Calculated properties

| Crystal | Symmetry | Functional | Result |
|---|---|---|---|
| MoP₄ | C2/c | r²SCAN | volume 16.3 Å³ per atom |
| Si₄BiAs₅ | Cm | HSE06 | calculated least direct gap 1.81 eV |
| CsCdAs | P6₃/mmc | a fit to the RPA's screening (on r²SCAN's bands) | inverse range of the screening 1.10 Å⁻¹ |
| Cs₂CuSb | Cmcm | HSE06 | net moment 0.00 μB per atom |
| Hf5Os4Ir | P4/mmm | GGA-PBE | volume 17.4 Å³ per atom |
| BaSrSi2O6 | P21 | r²SCAN | net moment 0.00 μB per atom |
| BaBeTiO₄ | P6₃ | HSE06 | calculated band gap 5.89 eV |
| SrCa₂MoO₆ | R3 | HSE06 | calculated least direct gap 4.08 eV |